Calculated properties

Formula; Space group; Functional; Result
UV₃O₁₀; P1̄; r²SCAN+U; "mean Bader charge (U) 3.07 e; mean Bader charge (V) 2.35 e; mean Bader charge (O) -1.01 e"
C₁₁H₈CdClN₃S; P1̄; r²SCAN+rVV10; "mean Bader charge (Cd) 1.25 e; mean Bader charge (C) 0.24 e; mean Bader charge (N) -1.35 e; mean Bader charge (H) 0.09 e; mean Bader charge (S) 0.16 e; mean Bader charge (Cl) -0.68 e"
SrPdZn2Sn; Imm2; r²SCAN; "mean Bader charge (Sr) 1.42 e; mean Bader charge (Pd) -0.80 e; mean Bader charge (Zn) -0.14 e; mean Bader charge (Sn) -0.34 e"
MnVSb₂O₈; Cmmm; r²SCAN+U; "mean Bader charge (Mn) 1.92 e; mean Bader charge (V) 2.03 e; mean Bader charge (Sb) 3.08 e; mean Bader charge (O) -1.26 e"